First-principles data

[r²SCAN] β-Si₃N₄, H_N defect, N site at Wyckoff position 2c (3-fold axis), q = +2: off-centre shift of hydrogen relative to the lattice site = 0.32 Å